Crystal, Symmetry, Theory, Interlayer sliding barrier [meV Å⁻²], Interlayer slip barrier (harder-to-shear interface if there are two) [meV Å⁻²]
silicon disulfide (SiS₂), P4₂/nmc, r²SCAN+rVV10, 3.97, 3.97